According to HSE06+D3(BJ), SnGeSe2S2 (No. 1) (remark: doubtful: it includes the strain energy of another functional's geometry) has a GeSeS–SnSeS mixing energy (Pc endmembers as reference) of 0.589 meV/atom.